[hybrid DFT (HSE06)] GaSn in P-6m2 (remark: doubtful: it relaxed to a cell whose proportions differ from the given one's by over 8%): computed band gap = 0.00 eV
[hybrid DFT (HSE06)] copper indium boride (Cu₂In₂B) in Immm: mean density of states in a window of roughly ±0.2 eV centred on EF = 0.307 states/eV per atom